{"compound": "Nd₂O₂Se", "space_group": "P3̄m1", "system": "electron carriers", "method": "HSE06", "Seebeck coefficient at 300 K (doping 1e+18 per cm³) [μV/K]": -487, "Seebeck coefficient at 300 K (doping 1e+19 per cm³) [μV/K]": -291, "Seebeck coefficient at 300 K (doping 1e+20 per cm³) [μV/K]": -119, "Seebeck coefficient at 300 K (doping 1e+21 per cm³) [μV/K]": -31}
{"compound": "Na₂Ti₄O₉", "space_group": "C2/m", "method": "r²SCAN", "nearest neighbours (Ti–O) [Å]": 1.70, "nearest neighbours (Na–O) [Å]": 2.37}
{"compound": "Sr₂Ag₂TeSeF₂", "space_group": "P4mm", "method": "r²SCAN", "electronic permittivity": 5.40, "ionic permittivity": 8.83, "refractive index": 2.32, "birefringence": 0.279, "reflectance below the gap": 0.159, "electronic polarisability [Å³ per formula unit]": 24.4}
{"compound": "NaSr₂PuO₆", "space_group": "P2₁/c", "system": "at 300 K", "method": "r²SCAN", "lattice thermal conductivity (a) [W/(m K)]": 2.4, "lattice thermal conductivity (b) [W/(m K)]": 2.1, "lattice thermal conductivity (c) [W/(m K)]": 2.2}
{"compound": "chalcopyrite NaPN₂", "system": "electron carriers", "method": "r2SCAN + spin-orbit coupling", "Seebeck coefficient at 900 K (doping 1e+18 per cm³) [μV/K]": -633, "Seebeck coefficient at 900 K (doping 1e+19 per cm³) [μV/K]": -435, "Seebeck coefficient at 900 K (doping 1e+20 per cm³) [μV/K]": -243, "Seebeck coefficient at 900 K (doping 1e+21 per cm³) [μV/K]": -98}
{"compound": "Li₂TaO₃", "space_group": "C2/m", "method": "r²SCAN", "rms displacement at 298 K (Li, a) [Å]": 0.166, "rms displacement at 298 K (Li, b) [Å]": 0.127, "rms displacement at 298 K (Li, c) [Å]": 0.157, "rms displacement at 298 K (Ta, a) [Å]": 0.056, "rms displacement at 298 K (Ta, b) [Å]": 0.056, "rms displacement at 298 K (Ta, c) [Å]": 0.068}
{"compound": "Pb₂SiS₄", "space_group": "P2₁/c", "method": "r²SCAN", "remark": "without LO-TO splitting", "highest zone-center phonon frequency [cm-1]": 536}
{"compound": "chalcopyrite ZnSnP₂", "system": "Sn 3d5/2 core-level photoemission", "method": "HSE06", "binding energy from the valence band top [eV]": 482.69}
{"compound": "Cd(C₄H₃N₂Cl)₂(SCN)₂", "space_group": "P1̄", "system": "electron carriers", "method": "HSE06 + spin-orbit coupling", "Seebeck coefficient at 600 K (doping 1e+18 per cm³) [μV/K]": -705, "Seebeck coefficient at 600 K (doping 1e+19 per cm³) [μV/K]": -506, "Seebeck coefficient at 600 K (doping 1e+20 per cm³) [μV/K]": -309, "Seebeck coefficient at 600 K (doping 1e+21 per cm³) [μV/K]": -122}
{"compound": "Sc₄Se₃S₂", "space_group": "C2/m", "method": "r²SCAN", "plasma energy [eV]": 3.2, "root mean square Fermi speed [×10⁶ m/s]": 0.45, "states of both spins at Fermi level [per eV per atom]": 0.41, "electron phonon coupling lambda": 0.39, "transport electron phonon coupling": 0.47, "phonon energy below which half of the transport coupling lies [meV]": 19}
{"compound": "ZrPdSi", "space_group": "Pnma", "method": "r²SCAN", "mean phonon frequency (Zr) [cm-1]": 173, "mean phonon frequency (Pd) [cm-1]": 145, "mean phonon frequency (Si) [cm-1]": 318}
{"compound": "Ag₂MgSnS₄", "space_group": "P4̄2m", "method": "r²SCAN", "mean on site force constant (Ag) [N/m]": 45, "mean on site force constant (Mg) [N/m]": 103, "mean on site force constant (Sn) [N/m]": 217, "mean on site force constant (S) [N/m]": 126}